Calculations on a nearest-neighbor Si(Al)–Mg(Al) pair in θ-aluminum(III) oxide in No. 12 (charge +1, spin 1/2, on the Al site with 4 O at a mean 1.77 Å and the Al site with 6 O at a mean 1.93 Å, about C1 symmetry) with DD-PBE0 on HSE06 geometries (remark: HSE06, which gave the structure, may spread the hole too far) yield an integrated spin density summed over all Al sites of -0.01 electrons, an integrated spin density summed over all Mg sites of 0.00 electrons, an integrated spin density summed over all O sites of 1.02 electrons and an integrated spin density summed over all Si sites of 0.00 electrons.
With DD-PBE0 on HSE06 geometries, we obtain for a nearest-neighbor Y(Al)–Hf(Al) pair in 2H-aluminium nitride (charge 0, spin 1/2, about C1 symmetry) an integrated spin density summed over all Al sites of 0.18 electrons, an integrated spin density summed over all Hf sites of 0.31 electrons, an integrated spin density summed over all N sites of 0.29 electrons and an integrated spin density summed over all Y sites of 0.22 electrons.